Computed values

[DFT-PBE] trigonal Ag₅CuSn₆ (P3̄m1): density of electronic states g(E) within roughly 0.4 eV on either side of the Fermi level = 0.375 states/eV per atom